Computed values

At the PBE level, HfZrN2 (space group R-3m, rhombohedral) shows a DOS near E_F (about ±0.4 eV) of 0.305 states/eV per atom.

At the LDA level, Nb3TaCo12 (space group R-3m, rhombohedral) shows a DOS near E_F (about ±0.4 eV) of 1.037 states/eV per atom.

According to r²SCAN, YGe2SbTe5 (space group P3m1) (P3m1 order with 10% unlike pairs) has a DOS near E_F (about ±0.4 eV) of 0.484 states/eV per atom.

According to PBE+D3(BJ), Sn2WMoS8 (space group Pmm2, orthorhombic) has a DOS near E_F (about ±0.4 eV) of 0.326 states/eV per atom.